formula	system	theory	remark	result
MgO (magnesium oxide)	substitutional Li on the Mg site, in its lowest form at each charge	DD-r2SCAN	not checked against measurements	(+/0) CTL above the VBM 1.00 eV; pressure coefficient of the (+1/0) transition level relative to the valence band maximum -12 meV/GPa; pressure coefficient of the energy separation from the (+1/0) level up to the CBM 76 meV/GPa
beta-gallium oxide	O vacancy complexed with substitutional Mg on the Ga site, in its lowest form at each charge	DD-r2SCAN	its two charges lie on unlike sites or axes; not checked against measurements	(+/-) CTL above the VBM 3.68 eV; pressure coefficient of the (+1/-1) transition level relative to the valence band maximum -23 meV/GPa; pressure coefficient of the energy separation from the (+1/-1) level up to the CBM 67 meV/GPa